Calculated properties

With r²SCAN, we obtain for the (010) surface plane of VCoSi (vanadium cobalt silicide) (Pnma, No. 62) (5.3 Å thick layer) a surface energy γ of 3.2 J/m^2. With AM05, we obtain for a (100)-oriented film of RhCo intermetallic (~8 Å slab cut parallel to {0001} of the hexagonal parent structure, with Ni occupying the outermost Co sites) an electron work function of 5.0 eV.